{"compound": "IrPdO4", "space_group": "Cmmm", "system": "+2.25% biaxial strain in the (001) plane", "method": "BLYP", "density of states within about 0.2 eV of the Fermi level [states/eV per atom]": 0.835, "largest spin moment on one atom [μB]": 0.000}